Calculated properties

| formula | symmetry | system | theory | remark | result |
|---|---|---|---|---|---|
| β-gallia | C2/m | Pt replacing Ga, charge 0, spin 1/2, on the Ga site with 6 O at a mean 2.00 Å, about C1 symmetry, nucleus: O with 2 Ga at 1.81 to 1.89 Å and 1 Pt at 2.23 Å, 2.23 Å from the atom with the most spin | hybrid DFT (HSE06) | - | isotropic hyperfine parameter a for ¹⁷O -114 MHz; uniaxial hyperfine constant b of the oxygen-17 nucleus (A∥ = a + 2b) -26.6 MHz; nuclear quadrupole coupling constant of ¹⁷O 4.89 MHz; η 0.56; atomic spin population (Voronoi partitioning) 0.163 electrons; PAW-sphere s spin population of the atom 0.014 electrons |
| reaction HI* → H* + I* on Ru(0001) precovered with 1.9 (EtCp) per nm² | - | slab cell with a surface area of 1.59 nm² | harmonic transition-state theory on rev-vdW-DF2 | this method missed its lab check on clean surfaces' barriers | log10(kf/s⁻¹) at 200 °C 11.5; log10(kf/s⁻¹) at 300 °C 11.7; log10(kf/s⁻¹) at 400 °C 11.9; log10 of the reverse rate coefficient in s⁻¹ per surface site at 300 °C, for unit coverages of the reacting species -8.1 |
| β-carborundum | - | Co replacing Si, total magnetization (μB): 3 for q = 0, 4 for q = -1, metastable minimum for q = 0 | hybrid DFT (HSE06) | the spin is unsure; from an extrapolated curve; such barriers missed their lab check, and real ones can be far lower | hole capture barrier Eb (classical, CCD, initial charge state q = -1) 0.62 eV |
| C on O's site with added H near the interface of amorphous HfO2 on amorphous InGaZnO4 | - | 3.1 Å into the amorphous InGaZnO4 from interface 1 | HISS | one site in one model; a metastable level in HSE06; the glass itself may hold the carrier; the passivant doesn't stay bonded at the defect; includes a wider rearrangement of the stack; its depth differs with its charge; the same calculation in HSE06 missed its lab check | +4/+3 trap level above the valence band edge of amorphous InGaZnO4 2.95 eV; 0/-1 trap level above the valence band edge of amorphous InGaZnO4 2.74 eV |
| P21/c HfO2 with 6.25% of the cations replaced by Sr and 6.25% by W | - | zero pressure, one Hf28Sr2W2O64 SQS | HSE06 on r2SCAN+rVV10 geometries | not checked against measurements | energy of the highest filled state with respect to the polar Pca2_1 phase's, with the anions as the alignment reference 0.01 eV; conduction-band offset relative to the polar Pca21 phase (anion-aligned) -0.11 eV |
| polar orthorhombic (Pca21) HfO2 with Sr on 3.12% of the cation sites and Mo on 3.12% of the cation sites | - | stress-free, one quasi-random Hf30SrMoO64 cell, single domain, axis 1 the long one and 3 along the polarization as counted from fluorite | DFT (LDA) | not checked against measurements | e33 piezoelectric coefficient -1.54 C/m²; e31 piezoelectric coefficient -1.63 C/m²; e32 piezoelectric coefficient -1.42 C/m²; e15 piezoelectric coefficient -0.17 C/m²; e24 piezoelectric coefficient 0.76 C/m² |
| wurtzite gallium mononitride | P6_3mc | In replacing Ga adjacent to Zn replacing Ga, total spin moment of 1 μB in the 0 charge state and 0 μB in the -1 charge state | HISS | the carrier changes its orbital on the way; from an extrapolated curve; such barriers missed their lab check, and real ones can be far lower | hole capture barrier Eb (classical, CCD, initial charge state q = -1) 0.00 eV |
| In–As bond oxidation in In(OH)2(H2O)-AsH2 (InAs cluster model) by aqueous H2O2 | - | no additional explicit water molecules, 1 M etchant, stepwise oxidation | PBE0-D3(BJ)/SMD//B3LYP-D4 | this method missed its lab check; the change with temperature is unreliable; B3LYP-D4 and ωB97M-V disagree, so the saddle may be misplaced; the metal has fewer neighbors than in many solids, so may react far more easily than its film; the metal may hold too few waters; ωB97M-V's barriers on metals are below measured ones | log10 of the per-bond transition state theory rate in s⁻¹ at 80 °C in 1 M etchant -2.7 |
| SiH2I adsorbed on Si-terminated CoSi2(111) precovered with 1.3 iPr-amd per nm² | - | 1.49 nm² cell, iPr-amd: N,N'-diisopropylacetamidinate | rev-vdW-DF2 | this method missed its lab check on clean surfaces; the clean surface's cell may differ in width | E_ads − E_ads(clean surface), positive if weaker 0.03 eV |
| the gas-phase ion-pair formation e⁻ + CoCp(PH3) → CoCp⁻ + PH3⁺ + e⁻ | - | - | CCSD(T)//ωB97X-D3(BJ) | not checked against measurements; some of this molecule's thresholds have a large triples correction; a structure keeps a stray imaginary mode | thermochemical threshold at 0 K 10.62 eV |
| Nb_3 on Si(111):CH3, one CH3 per outermost Si atom | - | lowest in energy among the heaped or upright isomers | r2SCAN+rVV10 | - | shortest Nb-Nb distance in the cluster 2.17 angstrom; distance to the nearest surface H atom 2.19 angstrom; Bader charge transfer from the cluster to the support (positive when the cluster loses electrons) 0.38 e; cluster net spin magnetic moment from Hirshfeld analysis 0.6 Bohr magnetons; metal–support adhesion energy of the whole cluster, with the free cluster held in its adsorbed shape (positive if bound) 0.88 eV |
| gas-phase protolytic ligand exchange between IrCl3 and HN(CH3)2 forming Ir(N(CH3)2)Cl2 and HCl | - | - | PBE0-D3(BJ)//ωB97X-D3(BJ) | the same calculation in ωB97M-V missed its lab check on activation energies; strong spin-orbit coupling is left out | enthalpy barrier at 298 K with respect to the free reactants on the triplet potential energy surface -32.8 kJ/mol |